{"formula": "Ti2Mo2C3", "sg": "C2/m", "case": "dilute F solute", "xc": "r2SCAN meta-GGA", "solution energy of F on the C site [eV]": -2.32, "solution energy of F on the C site at saturation [eV]": 2.13, "relaxation volume of F on the C site [Å³]": 2.4}
{"formula": "monoclinic Zr₅NbC₅", "sg": "#12", "case": "single fluorine impurity atom", "xc": "r2SCAN meta-GGA", "solution energy of F on the C site [eV]": -4.67, "solution energy of F on the C site at saturation [eV]": 0.27, "relaxation volume of F on the C site [Å³]": 3.9}
{"formula": "cubic V₈C₇", "sg": "#212", "case": "single fluorine impurity atom", "xc": "r2SCAN meta-GGA", "solution energy of F on the C site [eV]": -1.27, "solution energy of F on the C site at saturation [eV]": 2.70, "relaxation volume of F on the C site [Å³]": 2.8}